{"compound": "orthorhombic TiNiSi", "space_group": "Pnma", "system": "Al substituting for Si, 1 in 8", "method": "PBEsol", "average DOS within approximately ±0.4 eV of the Fermi level [states/eV per atom]": 0.592}
{"compound": "Pd2Ni3", "space_group": "C2/m", "system": "(001) surface, 16.4 Å film", "method": "SevenNet-l3i5 (machine-learned potential)", "surface energy γ [J m⁻²]": 2.03}
{"compound": "quartz (SiO2)", "space_group": "P3121, No. 152", "system": "(0001) surface, 5.5 Å thick", "method": "PBE", "mean NN distance [Å]": 1.582, "slab thickness between the outermost nuclei [Å]": 4.673, "shortest nearest-neighbor distance [Å]": 1.527}
{"compound": "ZrSnS4", "space_group": "P2/m, No. 10", "system": "free-standing 2D crystal, number of layers: 1", "method": "SevenNet-0+D3(BJ) (machine-learned potential)", "heat of formation [eV/atom]": -1.00}
{"compound": "InMn2AlGe2", "space_group": "P4mm, No. 99", "method": "PET-OMat-S (machine-learned potential)", "bulk modulus B_0 [GPa]": 88}
{"compound": "ScGa3Al2N6", "space_group": "Cm, No. 8", "method": "SevenNet-l3i5+D3(BJ) (machine-learned potential)", "G_VRH [GPa]": 79.62, "Young's modulus (Voigt–Reuss–Hill average) [GPa]": 207.6, "isotropic Poisson ratio (VRH)": 0.303}
{"compound": "InAl3O6", "space_group": "Cm", "method": "r²SCAN", "V/N [Å³ per atom]": 10.5}
{"compound": "InGaB2N4", "space_group": "Pm, No. 6", "method": "HSE06@PBE", "theoretical band gap [eV]": 3.02}